Calculated properties

1. NbNiB$_{2}$ [Pnma]: HSE12 calculated band gap 0.00 eV